Calculated properties

Within HSE06+D3, Li2PbO3 (lithium metaplumbate) (C2/c, monoclinic) is found to have a V/N of 10.1 Å³ per atom.
Within a hydrogen-like model (on r²SCAN's band mass), H_i in LaWN3 (lanthanum tungsten nitride) (Ima2, orthorhombic) (remark: a hydrogen-like estimate) is found to have a defect donor level below the conduction band edge of 0.00 eV and a depth of the defect's deepest level from the nearer band edge of 0.00 eV.
Within GGA-PBEsol, Li2CeP2 (P-3m1, trigonal) is found to have an energy to promote an f electron to empty band states (Hubbard-I limit) of 0.7 eV.
Within GGA-PBEsol, IrZn2 (Cmcm, orthorhombic) is found to have a V/N of 13.5 Å³ per atom.
The (10-11) surface of hexagonal Mg2Ni (P6222) (no spin) was studied in r²SCAN, where its work function equals 3.66 eV.
GaRhCl6 (Fdd2) was studied in r²SCAN, where its mass per unit volume equals 3.46 g cm⁻³, its formation energy ΔEcp relative to the most competing phases equals -6 meV/atom and its E_coh equals 3.09 eV per atom.
NaHgPO4 (Cmcm, orthorhombic) was studied in r²SCAN, where its G-modulus equals 36 GPa and its elastic modulus equals 93 GPa.
BaOs2AsP (P4/mmm) was studied in r²SCAN, where its V/N equals 20.9 Å³ per atom.
Within r²SCAN+rVV10, CsCl-type LaIn is found to have a V/N of 30.4 Å³ per atom.
Ho2NiCuSb2 (P-4m2, tetragonal) was studied in GGA-PBEsol (remark: 4f moments left out), where its magnetic moment per atom equals 0.00 μ_B/atom.
Within r²SCAN, LaRu3C (Pm-3m, cubic) is found to have a magnetic moment per atom of 0.00 μ_B/atom.
Within HSE06 with charge correction, and PBE+U band edges corrected to HSE06, Hg in Al18Ga18N36 is found to have a defect level above the VBM of 1.160 eV.
CsAg3Te2 (C2/m) was studied in r²SCAN+rVV10, where its mass per unit volume equals 6.70 g cm⁻³ and its E_coh equals 3.03 eV per atom.
900 °C-annealed BAs with a BP content of 15% and beryllium doping of 10^18.65 cm⁻³ (growth conditions: 900 °C, anion share 0.5, 10^−2 bar hydrogen) was studied in HSE (25% exact exchange, 33% in cubic BN), where its acceptor level above the valence band maximum equals 0.0538 eV.
Within GGA-PBE, the Σ5(310) symmetric tilt grain boundary of Cu doped with B is found to have a ΔE_seg of -1.33 eV per solute, an embrittling potency ΔE_emb of -0.710 eV per solute, a segregation energy E_seg of the most weakly bound solute atom of -1.33 eV and a grain boundary expansion of 0.477 angstrom.
Within r²SCAN+rVV10, delafossite CuInO2 (R-3m) is found to have a formation energy from the elements of -1.36 eV per atom.
NaPF6 (sodium hexafluorophosphate) (Fm-3m, cubic) was studied in G0W0@r²SCAN, where its minimum direct gap from r²SCAN-based G₀W₀ equals 13.48 eV and its lowest direct bandgap relative to the fundamental bandgap (one-shot GW from r2SCAN) equals 0.00 eV.
Within r²SCAN, LuAlS3 (Pnma, orthorhombic) is found to have a V/N of 24.8 Å³ per atom.
The (001) face of KRhPb4 (P4/nbm, tetragonal) was studied in GGA-PBE, where its surface energy per unit area equals 0.21 J m-2.
Within r²SCAN, against HSE06's band edges, Li on Mg's site in Mg2RhTaO6 (R3) is found to have an EA − EV of 0.98 eV and a depth of the defect's deepest level from the nearer band edge of 0.98 eV.
Cu2CdO4 (Fddd, orthorhombic) was studied in r²SCAN, where its mass per unit volume equals 5.81 g cm⁻³, its formation energy ΔEcp relative to the most competing phases equals 103 meV/atom and its E_coh equals 3.66 eV per atom.
ThNI (thorium nitride iodide) (P4/nmm, tetragonal) was studied in r²SCAN+D4, where its V/N equals 26.5 Å³ per atom.
Rh3Au/Ir(111) at +1.5% strain, 110 °C was studied in RPBE, where its εd − EF equals -1.67 eV and its lowest energy of exchange with the subsurface layer equals 0.29 eV.
Within r²SCAN, ScMnCoSi2 (I-4m2, tetragonal) is found to have a V/N of 14.3 Å³ per atom.
The (110) surface of B2 YRh (Pm-3m) was studied in r²SCAN+rVV10, where its surface energy per unit area equals 1.63 J m-2.
The (11-20) face of W2MoC3 (R32, rhombohedral) was studied in RPBE (remark: on the W2Mo side of (11−20), nearest to C and W), where its RPBE dissociative adsorption energy of N2 (adjacent fragments) equals -1.48 eV.
Within VASP (PBEsol with hybrid band edges), Ge–35% Si alloy with gallium doping of 10^20.35 cm⁻³, grown at 900 °C and a hydrogen partial pressure of 10^0 bar is found to have a log₁₀ of the valence-band hole concentration in cm⁻³ of 20.35, an acceptor level above the valence band maximum of 0.0204 eV and a solute supersaturation Δμ of -0.0336 eV.
Within r²SCAN, Ta2RuPdSn2 (P-4m2, tetragonal) is found to have a formation energy from the elements of -0.30 eV per atom.
Within r²SCAN, ScNiSi2 (Cmcm, orthorhombic) is found to have a theoretical band gap of 0.00 eV.
RbDyO2 (R-3m, rhombohedral) was studied in r²SCAN (remark: 4f levels left out), where its theoretical band gap equals 4.10 eV.
Within HSE, Li4SnSe4 (Pnma) is found to have a theoretical band gap of 2.59 eV.
Within RPBE, the (100) surface of PrPt2 (Fd-3m) is found to have a RPBE ΔE_ads(*H) of -0.51 eV, a RPBE adsorption energy of CH3 of 0.55 eV and a RPBE adsorption energy of H relative to that of CH3 of -1.06 eV.